Q: What does r²SCAN+rVV10 give for cubic sodium orthoantimonate (No. 218)?
A: The CBM effective mass is 0.42 mₑ.